Co3Rh [P63/mmc] / DFT (PBE) / ΔEf 0.02 eV/atom